- rock salt YSe, +2% equibiaxial strain in (001), other strain components zero: DFT (PBEsol) mean density of states in a window of roughly ±0.2 eV centred on EF 0.509 states/eV per atom, mean carrier speed at the Fermi energy 8.125 10⁵ m/s, direction-averaged Drude plasma frequency 6.305 eV, Drude plasma frequency for light polarized in the basal plane 6.256 eV, unscreened plasma frequency along c 6.403 eV, direction-averaged ρλ 10.75 10⁻¹⁶ Ω m²
- antifluorite Li2S: r2SCAN meta-GGA hole effective mass (harmonic mean over directions) 0.750 m₀